{"formula": "silicon carbodiimide nitride", "sg": "Aea2", "case": "substitutional vanadium on the Si site", "xc": "DFT (r2SCAN)", "Bader charge of the V atom (defect charge +1) [e]": 2.09, "Bader charge of the V atom (defect charge 0) [e]": 1.97, "Bader charge of the V atom (defect charge -1) [e]": 1.78, "Bader charge of the V atom (defect charge -2) [e]": 1.47}